Calculated properties

| Formula | Space group | Functional | Remark | Result | experiment |
|---|---|---|---|---|---|
| InCrSe3 | Pnma | HSE06 hybrid DFT | - | electronic permittivity 7.23; refractive index 2.69; birefringence 0.291; reflectance below the gap 0.210; electronic polarisability 20.9 Å³ per formula unit | - |
| CuScAs2O7 | C2 | r2SCAN meta-GGA | - | electronic permittivity 4.21; ionic permittivity 8.80; refractive index 2.05; birefringence 0.237; reflectance below the gap 0.119; electronic polarisability 17.1 Å³ per formula unit | - |
| La2NTeF | I-4m2 | r2SCAN meta-GGA | - | electronic permittivity 6.96; ionic permittivity 26.5; refractive index 2.64; birefringence 0.134; reflectance below the gap 0.203; electronic polarisability 18.1 Å³ per formula unit | - |
| Tl3ThF7 | Cmcm | r2SCAN meta-GGA | - | electronic permittivity 3.42; ionic permittivity 20.2; refractive index 1.85; birefringence 0.050; reflectance below the gap 0.089; electronic polarisability 20.9 Å³ per formula unit | - |
| TlGeS2 | Pnma | HSE06 hybrid DFT | - | electronic permittivity 6.88; refractive index 2.62; birefringence 0.066; reflectance below the gap 0.201; electronic polarisability 16.0 Å³ per formula unit | - |
| Ca2ZnAsP | Cmc2_1 | r2SCAN meta-GGA | - | electronic permittivity 8.80; ionic permittivity 7.75; refractive index 2.97; birefringence 0.060; reflectance below the gap 0.246; electronic polarisability 19.6 Å³ per formula unit | - |
| TlCl2 | I4_1/a | r2SCAN and r2SCAN+rVV10 | - | electronic permittivity 3.73; ionic permittivity 8.17; refractive index 1.93; birefringence 0.013; reflectance below the gap 0.101; electronic polarisability 10.4 Å³ per formula unit | - |
| AsSe2 | C2/m | r2SCAN and r2SCAN+rVV10 | has imaginary modes | electronic permittivity 13.4; refractive index 3.66; birefringence 1.653; reflectance below the gap 0.326; electronic polarisability 14.7 Å³ per formula unit; highest polar longitudinal frequency 287 cm-1 | - |
| Ca2BiF | P2_1/c | r2SCAN and r2SCAN+rVV10 | - | electronic permittivity 7.71; ionic permittivity 11.1; refractive index 2.78; birefringence 0.159; reflectance below the gap 0.221; electronic polarisability 17.1 Å³ per formula unit | - |
| HfMoO4 | I4_1/amd | HSE06 hybrid DFT | - | electronic permittivity 5.61; refractive index 2.37; birefringence 0.029; reflectance below the gap 0.165; electronic polarisability 9.05 Å³ per formula unit | - |
| PbNb2O6 | R3 | HSE06 hybrid DFT | - | electronic permittivity 5.08; refractive index 2.25; birefringence 0.009; reflectance below the gap 0.149; electronic polarisability 17.0 Å³ per formula unit | PbNb2O6 (changbaiite, R3m): refractive index = 2.485 (at 589 nm, in the basal plane) |
| yavapaiite-type BaGe(PO4)2 | C2/m | r2SCAN meta-GGA | - | electronic permittivity 2.82; ionic permittivity 5.72; refractive index 1.68; birefringence 0.032; reflectance below the gap 0.064; electronic polarisability 14.1 Å³ per formula unit | - |
| Ba2CuZnO4 | P4/mmm | r2SCAN and HSE06 | - | electronic permittivity 3.93; ionic permittivity 7.10; refractive index 1.98; birefringence 0.026; reflectance below the gap 0.109; electronic polarisability 16.5 Å³ per formula unit | - |
| La3NbO7 | Cmcm | HSE06 hybrid DFT | - | electronic permittivity 4.36; refractive index 2.09; birefringence 0.021; reflectance below the gap 0.124; electronic polarisability 20.8 Å³ per formula unit | - |
| CsCN7 | P2_12_12_1 | HSE06 hybrid DFT | - | electronic permittivity 2.51; refractive index 1.59; birefringence 0.096; reflectance below the gap 0.051; electronic polarisability 11.7 Å³ per formula unit | - |
| Al2HfO5 | Cmcm | r2SCAN meta-GGA | - | electronic permittivity 3.34; refractive index 1.83; birefringence 0.073; reflectance below the gap 0.086; electronic polarisability 9.24 Å³ per formula unit; highest polar longitudinal frequency 932 cm-1 | - |
| La4Ti3O12 | R-3 | r2SCAN meta-GGA | - | electronic permittivity 5.50; ionic permittivity 53.1; refractive index 2.35; birefringence 0.151; reflectance below the gap 0.162; electronic polarisability 33.5 Å³ per formula unit | - |
| CaZn3O4 | Amm2 | r2SCAN meta-GGA | has imaginary modes | electronic permittivity 4.17; refractive index 2.04; birefringence 0.055; reflectance below the gap 0.117; electronic polarisability 12.3 Å³ per formula unit; highest polar longitudinal frequency 623 cm-1 | - |
| CaMgIn4S8 | R3m | HSE06 hybrid DFT | - | electronic permittivity 5.78; refractive index 2.40; birefringence 0.062; reflectance below the gap 0.170; electronic polarisability 48.5 Å³ per formula unit | - |
| GaMoO3 | C2/c | r2SCAN+U and HSE06 | - | electronic permittivity 4.12; ionic permittivity 4.18; refractive index 2.03; birefringence 0.120; reflectance below the gap 0.116; electronic polarisability 7.91 Å³ per formula unit | - |
| CdBeO2 | I-42d | r2SCAN meta-GGA | - | electronic permittivity 4.25; ionic permittivity 7.22; refractive index 2.06; birefringence 0.020; reflectance below the gap 0.120; electronic polarisability 5.14 Å³ per formula unit | - |
| InGeF5 | Immm | HSE06 hybrid DFT | - | electronic permittivity 2.51; refractive index 1.58; birefringence 0.081; reflectance below the gap 0.051; electronic polarisability 9.19 Å³ per formula unit | - |
| InTa7O19 | P-6c2 | r2SCAN meta-GGA | - | electronic permittivity 5.21; ionic permittivity 43.8; refractive index 2.28; birefringence 0.025; reflectance below the gap 0.153; electronic polarisability 46.3 Å³ per formula unit | - |
| Ag2CdGeO4 | I-4 | HSE06 hybrid DFT | - | electronic permittivity 4.38; refractive index 2.09; birefringence 0.053; reflectance below the gap 0.125; electronic polarisability 14.1 Å³ per formula unit | - |
| K2Ni(CO3)2·4H2O | P2_1/c | HSE06 hybrid DFT | - | electronic permittivity 2.36; refractive index 1.54; birefringence 0.074; reflectance below the gap 0.045; electronic polarisability 16.7 Å³ per formula unit | - |
| Ta9NbO25 | I-4 | r2SCAN meta-GGA | - | electronic permittivity 4.66; ionic permittivity 30.3; refractive index 2.16; birefringence 0.067; reflectance below the gap 0.135; electronic polarisability 62.9 Å³ per formula unit | - |
| olivine-type Ca2GeS4 | - | r2SCAN and r2SCAN+rVV10 | - | electronic permittivity 4.33; ionic permittivity 3.57; refractive index 2.08; birefringence 0.100; reflectance below the gap 0.123; electronic polarisability 22.0 Å³ per formula unit | - |
| Mn3Cr3O8 | C2/m | HSE06 hybrid DFT | - | electronic permittivity 4.65; refractive index 2.16; birefringence 0.089; reflectance below the gap 0.134; electronic polarisability 19.9 Å³ per formula unit | - |
| AgBS2 | R3c | r2SCAN meta-GGA | - | electronic permittivity 5.10; ionic permittivity 1.48; refractive index 2.26; birefringence 0.375; reflectance below the gap 0.149; electronic polarisability 11.7 Å³ per formula unit | - |
| SrSnOSe | Pnma | r2SCAN and r2SCAN+rVV10 | - | electronic permittivity 6.24; ionic permittivity 7.99; refractive index 2.50; birefringence 0.383; reflectance below the gap 0.183; electronic polarisability 14.6 Å³ per formula unit | - |
| Tl3Ge2Br7 | I4/mmm | r2SCAN and r2SCAN+rVV10 | has imaginary modes | electronic permittivity 7.21; refractive index 2.69; birefringence 0.334; reflectance below the gap 0.209; electronic polarisability 63.2 Å³ per formula unit; highest polar longitudinal frequency 177 cm-1 | - |
| SrDy2O4 | Pnma | r2SCAN meta-GGA | - | electronic permittivity 3.90; ionic permittivity 15.1; refractive index 1.98; birefringence 0.051; reflectance below the gap 0.108; electronic polarisability 12.0 Å³ per formula unit | - |